ωB97M-V with measured sublimation enthalpies predicts that the reaction of Ni(CO)4 gas with 4 O3 gas to form solid nickel, 4 CO2(g) and 4 O2(g) (remark: this method missed its lab check) has a reaction enthalpy at 298 K of -18.38 eV. ωB97M(2) with measured sublimation enthalpies predicts that the reaction Ru(acac)2(CO)2(g) → Ru(s) + 6 CH2CO(g) + H2(g) (acac: acetylacetonate) (remark: the same calculation in ωB97M-V missed its lab check) has a reaction enthalpy at 298 K of 8.62 eV. CCSD(T) with measured sublimation enthalpies and rev-vdW-DF2's formation energy of the solid gives the reaction MoF5(g) + 17/8 Si2H6(g) → MoSi2(s) + 1/4 SiF4(g) + 2 SiF2(g) + 51/8 H2(g) a reaction enthalpy at 298 K of -6.97 eV. CCSD(T) with measured sublimation enthalpies and rev-vdW-DF2's formation energy of the solid predicts that the reaction Ti(N(CH3)2)4(g) + 9/4 [AlH(CH3)2]2(g) → Al3Ti(s) + 3/2 Al(CH3)3(g) + 4 CH3NCH2(g) + 2 H2(g) + 9/2 CH4(g) has a reaction enthalpy at 298 K of 3.15 eV. ωB97M(2) with measured sublimation enthalpies gives the reaction W(CO)6(g) + 9/2 N2H4(g) → W(s) + 6 HCN(g) + 3/2 N2(g) + 6 H2O(g) (remark: the same calculation in ωB97M-V missed its lab check) a reaction enthalpy at 298 K of -0.70 eV. ωB97M(2) with measured sublimation enthalpies and rev-vdW-DF2's formation energy of the solid gives the reaction NiCl2(g) + 3 SiH2I2(g) → NiSi(s) + 1/2 SiCl4(g) + 3/2 SiI4(g) + 3 H2(g) (remark: the same calculation in ωB97M-V missed its lab check) a reaction enthalpy at 298 K of -3.78 eV. ωB97M(2) with measured sublimation enthalpies and rev-vdW-DF2's formation energy of the solid gives the reaction Ti(C6H6)2(g) + 14 H2(g) + 2 SiH4(g) → TiSi2(s) + 12 CH4(g) (remark: the same calculation in ωB97M-V missed its lab check) a reaction enthalpy at 298 K of -13.66 eV. ωB97M(2) with measured sublimation enthalpies and rev-vdW-DF2's formation energy of the solid predicts that the reaction Ni(iPr-dad)2(g) + 2 SiH3N(CH3)2(g) → NiSi2(s) + 2 iPr-dad(g) + 2 CH3CN(g) + 6 H2(g) (iPr-dad: 1,4-diisopropyl-1,4-diazabutadiene) (remark: the same calculation in ωB97M-V missed its lab check) has a reaction enthalpy at 298 K of 1.87 eV. CCSD(T) with measured sublimation enthalpies predicts that the reaction Mo(N(CH3)2)4(g) + 24/13 SiH4(g) → Mo(s) + 24/13 SiH3N(CH3)2(g) + 24/13 HN(CH3)2(g) + 4/13 C2H6(g) + 2/13 N2(g) has a reaction enthalpy at 298 K of -2.97 eV. ωB97M(2) with measured sublimation enthalpies gives the reaction Zn(C2H5)2(g) + 1/2 [RhCl(CO)2]2(g) → Rh(s) + Zn(C2H5)Cl(g) + 1/2 C2H4(g) + 1/2 C2H6(g) + 2 CO(g) (remark: the same calculation in ωB97M-V missed its lab check) a reaction enthalpy at 298 K of 0.18 eV. ωB97M-V with measured sublimation enthalpies and rev-vdW-DF2's formation energy of the solid predicts that the reaction Co(acac)2(g) + 2/3 Si3H8(g) → CoSi2(s) + 6/5 CH2CCCCH2(g) + 4 CO(g) + 109/15 H2(g) (acac: acetylacetonate) (remark: this method missed its lab check) has a reaction enthalpy at 298 K of 7.24 eV. CCSD(T) with measured sublimation enthalpies and rev-vdW-DF2's formation energy of the solid predicts that the reaction RuCl2(CO)3(g) + 5/2 AlH(CH3)2(g) → RuAl(s) + 5/4 Al(CH3)2Cl(g) + 1/4 AlCl3(g) + 3 CO(g) + 5/2 CH4(g) has a reaction enthalpy at 298 K of -5.19 eV.